Calculated properties

compound	symmetry	case	functional	result
chalcopyrite BeGeP₂	-	temperature: 300	PBEsol	lattice thermal conductivity along the most conductive direction at 300 K from the Boltzmann transport equation with PBEsol 58.09 W m⁻¹ K⁻¹; average κ_L at 300 K without isotope scattering (PBEsol, phonon BTE) 67.91 W m⁻¹ K⁻¹; PBEsol-BTE ratio of four-phonon to total scattering for heat-transporting modes at T = 300 K 6.0 %; phonon mean free path at 50% cumulative lattice thermal conductivity at 300 K (BTE, PBEsol) 471.5 nm; phonon thermal conductivity in the a direction at 300 K from the BTE with PBEsol force constants 57.15 W m⁻¹ K⁻¹; lattice thermal conductivity along the b axis at 300 K from the Boltzmann transport equation with PBEsol 57.15 W m⁻¹ K⁻¹
Co2Ni13	P-1	(112) surface	r²SCAN	surface formation energy 2.18 J/m^2
KCo₂Te₂ (potassium cobalt telluride)	Cmmm	-	r²SCAN	computed minimum vertical gap between the valence and conduction bands 0.58 eV
ScGeS3	P-31m	-	HSE06	computed minimum vertical gap between the valence and conduction bands 1.76 eV